DFT results

crystal; space group; case; method; remark; result
Pt₂Si; I4/mmm; freestanding 1.83 nm (112) film, number of atomic layers N = 9; RPBE on rescaled r2SCAN geometries; this method missed its lab check on elements' work functions; work function Φ 5.06 eV
PtAl2; Fm-3m; free-standing 0.49 nm thick (100) film, 3 atomic layers, both faces Al-terminated; PBEsol on rescaled r2SCAN geometries; this method missed its lab check on elements' work functions; work function Φ 4.34 eV
an adlayer of CH3O on Rh(100); -; 1.16 nm² cell; rev-vdW-DF2; -; "work function for an areal density of 6.0 adsorbates per nm² 3.92 eV; mean Bader partial charge summed over each adsorbate, at 6.0 adsorbates per square nanometer -0.45 e; work function for an areal density of 6.9 adsorbates per nm² 3.86 eV; mean Bader partial charge summed over each adsorbate, at 6.9 adsorbates per square nanometer -0.45 e; work function for an areal density of 7.7 adsorbates per nm² 3.70 eV; mean Bader partial charge summed over each adsorbate, at 7.7 adsorbates per square nanometer -0.45 e"
NbP; I41md; free-standing 1.58 nm diameter [110] nanowire, 58 atoms per repeat, as Nb29P29; RPBE on rescaled r2SCAN geometries; "this method missed its lab check on elements' work functions; partly reconstructed from the ideal cut"; work function Φ 4.00 eV
Al₃Ni₂; P3̄m1; freestanding 0.47-nm-diameter nanowire oriented along the [101̄0] direction, Al₅Ni₄ per period, 9 atoms in total; DFT (r2SCAN); "this method missed its lab check on elements' work functions; partly reconstructed from the ideal cut; magnetic here, unlike the bulk, perhaps spuriously"; work function Φ 4.23 eV
NTa; Fm3̄m; freestanding 0.22 nm (100) film, 1-atom-thick layer; PBEsol on rescaled r2SCAN geometries; this method missed its lab check on elements' work functions; work function Φ 4.50 eV
initially bare Cu(100), after adsorbing 7.9 S per nm²; -; 1.01 nm² cell; r2SCAN+rVV10; this method missed its lab check on level shifts; "WF 5.83 eV; work function change relative to the unmodified surface 1.24 eV"
Ni; Fm3̄m; freestanding 0.73 nm (110) film, number of atomic layers N = 6; r2SCAN on rescaled PBEsol geometries; this method missed its lab check on elements' work functions; work function Φ 4.12 eV
HfN(100) + 4.9 F/nm² (adsorbed on the bare surface); -; surface unit cell of 0.81 nm²; r2SCAN+rVV10; r2SCAN+rVV10's magnetism here may be an artefact; "WF 5.07 eV; work function change relative to the unmodified surface 2.62 eV"
an adlayer of atomic Ni on Ni/Si-terminated NiSi(010) (axes b < a < c); -; 1.16 nm² cell; rev-vdW-DF2; "the surface itself rearranges; may be far too high, as forms that rebuild the surface were set aside"; "work function for an areal density of 17.3 adsorbates per nm² 4.95 eV; mean Bader partial charge summed over each adsorbate, at 17.3 adsorbates per square nanometer -0.19 e"
Al₃Hf; I4/mmm; freestanding 0.94 nm (112) film, D0₂₂ structure, 4 atomic layers; RPBE on rescaled r2SCAN geometries; this method missed its lab check on elements' work functions; work function Φ 3.99 eV
F-adsorbed Au(100) (θ = 23.8 F/nm², initially adsorbate-free surface); -; surface unit cell of 1.34 nm²; r2SCAN+rVV10; "a rebuilt layer, which a real surface needn't reach; this method missed its lab check on level shifts"; "WF 7.62 eV; work function change relative to the unmodified surface 2.50 eV"
Cu2Al3; P-3m1; free-standing 0.78 nm thick (10-10) film, 7 atomic layers, both faces Al-terminated; PBEsol on rescaled r2SCAN geometries; this method missed its lab check on elements' work functions; work function Φ 4.38 eV
Al₃Zr; I4/mmm; freestanding 2.8 nm (001) film, D0_23 structure, 19-layer slab, both surfaces Al-terminated, cut plane 2.14 Å above the next mixed Al/Zr layer; PBEsol on rescaled r2SCAN geometries; this method missed its lab check on elements' work functions; work function Φ 4.19 eV
MoO₂* on Mo(111); -; 1.2 nm² surface supercell; rev-vdW-DF2; -; "work function for an areal density of 11.6 adsorbates per nm² 6.16 eV; mean Bader partial charge summed over each adsorbate, at 11.6 adsorbates per square nanometer -0.36 e"
an adlayer of dmbd on Al/Ru-terminated RuAl(110); -; 1.77 nm² cell, dmbd: 2,3-dimethylbutadiene; rev-vdW-DF2; -; "work function for an areal density of 2.3 adsorbates per nm² 3.78 eV; mean Bader partial charge summed over each adsorbate, at 2.3 adsorbates per square nanometer -0.57 e; work function for an areal density of 3.9 adsorbates per nm² 3.38 eV; mean Bader partial charge summed over each adsorbate, at 3.9 adsorbates per square nanometer -0.51 e"
NZr; Fm3̄m; freestanding 1.13 nm (110) film, number of atomic layers N = 7; RPBE on rescaled r2SCAN geometries; this method missed its lab check on elements' work functions; work function Φ 3.24 eV
MoP; P6̄m2; freestanding 0.65 nm (112̄0) film, slab of 4 atomic layers, ordered Cl adlayer (5.6 atoms/nm²) on the top surface; RPBE on rescaled r2SCAN geometries; this method missed its lab check on elements' work functions; average work function of the top and bottom surfaces 4.66 eV
Al₂Sc; Fd3̄m; freestanding 1.83 nm (100) film, atomic layers: 19, termination: Al on both faces; DFT (r2SCAN); this method missed its lab check on elements' work functions; work function Φ 4.33 eV